crystal, method, remark, energy penalty for substitutional occupancy by Zn relative to its most stable state there [eV], relative stability of the Zn_Ir–V_Ir pair (energy above the most stable Zn state there) [eV]
Zn migration along the fcc Ir Σ11 (113)[11̄0] symmetric tilt GB, RPBE, the same calculation in r2SCAN missed its lab check, 0.00, 1.12